| formula | symmetry | theory | remark | net magnetization [μ_B/atom] |
|---|---|---|---|---|
| Zn3NiS5 | Pmn21 | r²SCAN+rVV10 | the magnetic order is undecided | 0.00 |
| RhInSb2 | P21/c | r²SCAN+rVV10 | - | 0.00 |
| TiPd2PbO5 | Cmmm, #65 | r2SCAN | - | 0.00 |
| Zr2SiN4 | P212121, #19 | r2SCAN | - | 0.00 |
| Ga2SiTe5 | I-42d, #122 | r²SCAN+rVV10 | - | 0.00 |
| GaFe6Mn | P-6m2, #187 | r2SCAN | - | 1.27 |
| Ga4In5Cs3 | I-4m2, #119 | r²SCAN+rVV10 | - | 0.00 |
| WGa3N5 | P21, #4 | r2SCAN | - | 0.00 |
| BiGeS4 | P-3, #147 | r²SCAN+rVV10 | - | 0.00 |
| Sn3Co2Fe | Cmmm, #65 | r2SCAN | - | 0.00 |
| AgLa3O5 | C2/m, #12 | r2SCAN | - | 0.00 |
| Mn5Sc2 | I4/mmm, #139 | r2SCAN | - | 0.00 |
| TaSr2P2 | Pnma, #62 | r2SCAN | - | 0.00 |
| RuFe7O12 | R3, #146 | r²SCAN+U | the magnetic order is undecided | 0.20 |
| V3ZrO9 | Cc, #9 | r²SCAN+U | the magnetic order is undecided | 0.08 |
| anatase HfO2 | I41/amd | r²SCAN+U | - | 0.00 |
| MgSO3·5H2O | Cm, #8 | r²SCAN+rVV10 | - | 0.00 |
| AgNbLa2 | P4/nmm, #129 | PBEsol | - | 0.00 |
| tetragonal SiS2 | I-42d | r2SCAN | - | 0.00 |
| Mo2PtCuS6 | C2, #5 | r²SCAN+rVV10 | - | 0.00 |
| Mg2SiO4 | P1, #1 | r2SCAN | - | 0.00 |
| La2SnO5 | Pccn | r²SCAN+rVV10 | - | 0.00 |
| YMgIr2BeZn | Cm | r2SCAN | - | 0.00 |
| PtAlNbO6 | P1 | r2SCAN | - | 0.00 |
| Mn3NiC | Pm-3m | r2SCAN | - | 0.00 |
| CrAgAl2 | Pmm2 | r2SCAN | - | 0.02 |
| Co2Ni2LaCa3N4 | Cmm2, #35 | PBEsol | the magnetic order is undecided | 0.00 |
| LaYHfSe5 | P212121 | r²SCAN+rVV10 | - | 0.00 |
| BaCaSn | Pnma | r²SCANh | - | 0.00 |
| Sc3GdO6 | Ibca, #73 | r2SCAN | the magnetic order is undecided | 0.70 |
| AlIrSi | Pnma, #62 | r2SCAN | - | 0.00 |
| Rh3Ni2Th | P6/mmm, #191 | r2SCAN | - | 0.00 |